* AcTe3S (No. 129): vdW-DF-cx V/N 30.3 A^3/atom